{"formula": "monoclinic HfO2", "sg": "P21/c", "case": "Nb on Hf's site next to Sn on Hf's site, charge +1, atom: Nb with 7 O at 1.93 to 2.27 Å, part of the defect", "xc": "HSE06 ΔSCF on r²SCAN geometries", "remark": "such values missed their lab check, which had only other elements", "core-level Nb 3d binding-energy shift (relative to Nb on Hf's site at charge +1) [eV]": -0.11}